Computed values

compound; symmetry; system; functional; result
In3AsTe3; Cm; (310) surface; r2SCAN+rVV10; γ_surf 0.53 J m⁻²
hexagonal intermetallic LaMgGa; P-62m, hexagonal; temperature: 300, doping: 20; r2SCAN; calculated signed energy gap E_g including SOC (negative for overlapping bands) -0.35 eV
orthorhombic intermetallic TaNb2W2; Cmcm, orthorhombic; dilute-limit V incorporation; PBEsol; "solution energy of V 0.10 eV; enthalpy of dissolution per V atom at saturation 0.28 eV; ΔV_rel(V) -1.9 Å^3"
hexagonal intermetallic Mg14ZnAl; P-6m2, hexagonal; hydrogen interstitial (H_{i}); r2SCAN; "binding energy of a single interstitial H atom -0.14 eV; V(host + one H atom) − V(host) 3.3 Å^3; change in total magnetic moment of the cell on adding one H atom 0.00 Bohr magnetons"
tetragonal RbLi2PTe4; I-42m, tetragonal; -; r2SCAN+rVV10; cell volume per atom 32.0 A^3/atom
hexagonal titanium iron silicide Ti2Fe3Si; P6_3/mmc, hexagonal; -; r2SCAN; bulk elastic modulus 162 GPa
ZnGaSnSb3; Cm; -; r2SCAN+rVV10; ΔE_f -0.12 eV/atom
orthorhombic indium sulfide InS; Pnnm, orthorhombic; zinc at the indium position (Zn_{In}); the study of a defect (r2SCAN, against HSE06's band edges, with one trapped carrier's self-interaction removed); formation energy of the defect with the Fermi level at mid-gap, under growth conditions that favour it 1.12 eV
CeRuB2; Pnma; (111) surface; r2SCAN; γ_surf 2.00 J m⁻²
monoclinic gold indium oxide AuIn3O6; C2/m, monoclinic; -; HSE06; ΔE_f -0.92 eV/atom
tetragonal intermetallic Mn5Ga2Al; I4/mmm, tetragonal; -; r2SCAN; ΔE_f -0.20 eV/atom
rhombohedral NaPO2NH; R-3, rhombohedral; -; r2SCAN; "elongation of the Wulff shape 1.32; flatness of the minimum-surface-energy crystal shape 1; dominant facet family's share of the equilibrium crystal shape (ECS) area 53 %; surface energy weighted by Wulff facet area fractions 0.39 J m⁻²; formation energy ΔE_f for a 5 nm crystallite -1.599 eV/atom; equilibrium crystal shape (ECS) sphericity Ψ 0.899"